Calculated properties

When AuAlSn2 in P-3m1, trigonal (in the AuInSn2 lattice) is calculated with DFT (PBE), the density of states within about 0.2 eV of the Fermi level is 0.398 states/eV per atom and the mean Fermi velocity is 9.362 10⁵ m/s. We ran MACE-MPA-0 (machine-learned potential) on SiGe3 in P3m1, trigonal (biaxial ε∥ = +1.5%, (0001) plane) and found that its volume is 23.2 Å³/atom. When lanthanum hafnate pyrochlore is calculated with PBE0@PBE, the calculated smallest direct gap is 6.811 eV. When 1T-hafnium diselenide in P-3m1, trigonal (biaxial ε∥ = -2%, (0001) plane) is calculated with PBE+D3(BJ) (remark: without LO-TO splitting), the highest zone-center phonon is 229 cm-1.